Calculations on barium orthotitanate (Cmcm, No. 63) with hybrid DFT (HSE06) yield a theoretical energy band gap of 3.6 eV.

Calculations on Ca<sub>3</sub>AsN (Imma, No. 74) with r2SCAN, of the electrons alone yield a refractive index anisotropy (Δn) of 0.007 and a refr. index of 2.737.